CaAl2Si2-type BaCd2As2; r²SCANh; V/N 27.6 Å^3/atom
ordered Cd0.2Zn0.8O (space group Cmc21); r2SCAN; V/N 12.6 Å^3/atom
Ga2BiSb (space group I-42d); PBEsol; V/N 30.1 Å^3/atom
Zr3AgN (space group Cmcm); r2SCAN; V/N 17.7 Å^3/atom